Calculated properties

1. amorphous In2O3, O atom (bonded to 3 In at 2.05 to 2.22 Å), defect-free, quenched sample 6: LAK on r2SCAN geometries (remark: such values missed their lab check; a learned potential made the glass) ¹⁷O quadrupolar coupling constant C_Q 3.81 MHz